Simulation summary

Compound; Space group; Case; Functional; Minimum optical phonon frequency ω_min at the Γ point (imaginary modes negative) [1/cm]
AsSbSe3; -; isolated sheet; PBEsol; 57.32
Al3As2P; No. 156; -; PET-MAD-S 1.6+D3(BJ) (machine-learned potential); 68.16
CuAu-type NaBi; -; at 1.5 GPa; r2SCAN; 116.7
NbCrP8; No. 5; -; PET-OMat-S (machine-learned potential); 125.3
Ga3Al2N2As3; R3m; -; MACE-MPA-0 (machine-learned potential); 42.95
AsSbSe2Te; No. 160; -; LDA; 59.33
CdHF; No. 216; -; PET-OMat-S (machine-learned potential); 206.3
L12 SnPt3; Pm-3m; -; PBEsol; 90.99